First-principles data

We ran PET-MAD-S 1.6 (machine-learned potential) on YNaSeTe (R3m) and found that its elastic constant C44 is 20.09 GPa, its Poisson's ratio (Hill average) is 0.227, its longitudinal speed of sound in a polycrystal is 3.716 km/s, its transverse speed of sound in a polycrystal is 2.207 km/s and its elastic Debye temperature is 238.4 K.
We ran PET-OMAD-S (machine-learned potential) on WTaC (P3m1) and found that its elastic constant C44 is 103.2 GPa, its Poisson's ratio (Hill average) is 0.308, its longitudinal speed of sound in a polycrystal is 5.208 km/s, its transverse speed of sound in a polycrystal is 2.744 km/s and its elastic Debye temperature is 389.4 K.
When AlAgCu2 (Fm-3m) is calculated with DFT (PBEsol), the elastic constant C44 is 77.18 GPa and the Poisson's ratio (Hill average) is 0.418.
We ran SevenNet-l3i5 (machine-learned potential) on MoRe3S4Te4 (R3m) and found that its elastic constant C44 is 14.52 GPa.
We ran DFT-LDA on InGaAsSb (P3m1) and found that its elastic constant C44 is 23.13 GPa.
We ran MACE-MPA-0 (machine-learned potential) on ScInAlN3 (P3m1) and found that its elastic constant C44 is 99.25 GPa, its Poisson's ratio (Hill average) is 0.273, its longitudinal speed of sound in a polycrystal is 7.803 km/s, its transverse speed of sound in a polycrystal is 4.357 km/s and its elastic Debye temperature is 649.7 K.
When ilmenite-type MgGeO3 (R-3) is calculated with rigid-ion Morse (force field), the elastic constant C44 is 63.80 GPa, the Poisson's ratio (Hill average) is 0.291, the longitudinal speed of sound in a polycrystal is 7.991 km/s, the transverse speed of sound in a polycrystal is 4.340 km/s and the elastic Debye temperature is 670.7 K. Measurements on it find a longitudinal speed of sound of 7.97 km/s (ilmenite structure, polycrystal) and a transverse speed of sound of 4.21 km/s (ilmenite structure, polycrystal).
We ran EAM (force field) on NiCo3Cu4 (P4/mmm) and found that its elastic constant C44 is 97.42 GPa.
When Al2PAs (P3m1) is calculated with GFN1-xTB (tight binding), the elastic constant C44 is 28.03 GPa, the Poisson's ratio (Hill average) is 0.295, the Vickers hardness (empirical estimate) is 4.944 GPa, the longitudinal speed of sound in a polycrystal is 6.036 km/s, the transverse speed of sound in a polycrystal is 3.254 km/s and the elastic Debye temperature is 389.2 K.
When ZrSnBa2O6 (P4/mmm) is calculated with rigid-ion Morse (force field), the elastic constant C44 is 89.48 GPa, the Poisson's ratio (Hill average) is 0.252, the longitudinal speed of sound in a polycrystal is 6.691 km/s, the transverse speed of sound in a polycrystal is 3.851 km/s and the elastic Debye temperature is 523.0 K.
We ran GFN1-xTB (tight binding) on InGa2BAs4 (P3m1) and found that its elastic constant C44 is 22.80 GPa, its Poisson's ratio (Hill average) is 0.338, its Vickers hardness (empirical estimate) is 3.994 GPa, its longitudinal speed of sound in a polycrystal is 4.460 km/s, its transverse speed of sound in a polycrystal is 2.205 km/s and its elastic Debye temperature is 264.8 K.
When CSi3 (P-4m2) is calculated with GFN1-xTB (tight binding), the elastic constant C44 is 89.36 GPa, the Poisson's ratio (Hill average) is 0.278, the Vickers hardness (empirical estimate) is 10.16 GPa, the longitudinal speed of sound in a polycrystal is 9.368 km/s, the transverse speed of sound in a polycrystal is 5.196 km/s and the elastic Debye temperature is 683.3 K.